Compound	Space group	System	Functional	Remark	Result
α-alumina	R-3c, No. 167	La incorporated on the Al sublattice neighboring an O monovacancy, net spin 1 μB at charge +1 and 0 μB at charge 0	HSE06	such values missed their lab check	reorganisation energy λ for q = +1, starting at the q = 0 equilibrium geometry 1.44 eV; Huang–Rhys factor on the q = +1 potential energy surface, starting from the q = 0 structure 26; effective phonon frequency ħΩ for charge state +1 in the +1/0 configuration coordinate diagram 46 meV; reorganisation energy λ for q = 0, starting at the q = +1 equilibrium geometry 1.40 eV; Huang–Rhys factor on the q = 0 potential energy surface, starting from the q = +1 structure 25; effective phonon frequency ħΩ for charge state 0 in the +1/0 configuration coordinate diagram 47 meV
wurtzite aluminum nitride	P63mc, No. 186	Sb incorporated on the N sublattice, net spin 3 μB at charge +3 and 2 μB at charge +2	HISS	the spin is unsure; such values missed their lab check	reorganisation energy λ for q = +3, starting at the q = +2 equilibrium geometry 0.70 eV; Huang–Rhys factor on the q = +3 potential energy surface, starting from the q = +2 structure 14; effective phonon frequency ħΩ for charge state +3 in the +3/+2 configuration coordinate diagram 41 meV; reorganisation energy λ for q = +2, starting at the q = +3 equilibrium geometry 0.76 eV; Huang–Rhys factor on the q = +2 potential energy surface, starting from the q = +3 structure 15; effective phonon frequency ħΩ for charge state +2 in the +3/+2 configuration coordinate diagram 44 meV
beta-silicon nitride	-	Tc incorporated on the Si sublattice, net spin 1 μB at charge -2 and 0 μB at charge -3, in a metastable form at charge -3	HISS	one charge is never the lowest (negative U); a lower electronic state was found; such values missed their lab check	reorganisation energy λ for q = -2, starting at the q = -3 equilibrium geometry 1.07 eV; Huang–Rhys factor on the q = -2 potential energy surface, starting from the q = -3 structure 37; effective phonon frequency ħΩ for charge state -2 in the -2/-3 configuration coordinate diagram 24 meV; reorganisation energy λ for q = -3, starting at the q = -2 equilibrium geometry 1.00 eV; Huang–Rhys factor on the q = -3 potential energy surface, starting from the q = -2 structure 29; effective phonon frequency ħΩ for charge state -3 in the -2/-3 configuration coordinate diagram 29 meV
baddeleyite (zirconia)	-	interstitial C, net spin 0 μB at charge +2 and 1 μB at charge +1	HISS	one charge is never the lowest (negative U); such values missed their lab check	reorganisation energy λ for q = +2, starting at the q = +1 equilibrium geometry 1.76 eV; Huang–Rhys factor on the q = +2 potential energy surface, starting from the q = +1 structure 34; effective phonon frequency ħΩ for charge state +2 in the +2/+1 configuration coordinate diagram 49 meV; reorganisation energy λ for q = +1, starting at the q = +2 equilibrium geometry 1.39 eV; Huang–Rhys factor on the q = +1 potential energy surface, starting from the q = +2 structure 26; effective phonon frequency ħΩ for charge state +1 in the +2/+1 configuration coordinate diagram 50 meV
4H-SiC	P63mc	N on C's site next to O on C's site, on the hexagonal site of C and the hexagonal site of C, net spin 1 μB at charge +2 and 0 μB at charge +1, in a metastable form at charge +1	r2SCAN	the pair isn't bound at some charges; such values missed their lab check	reorganisation energy λ for q = +2, starting at the q = +1 equilibrium geometry 1.11 eV; Huang–Rhys factor on the q = +2 potential energy surface, starting from the q = +1 structure 28; effective phonon frequency ħΩ for charge state +2 in the +2/+1 configuration coordinate diagram 37 meV; reorganisation energy λ for q = +1, starting at the q = +2 equilibrium geometry 0.57 eV; Huang–Rhys factor on the q = +1 potential energy surface, starting from the q = +2 structure 14; effective phonon frequency ħΩ for charge state +1 in the +2/+1 configuration coordinate diagram 35 meV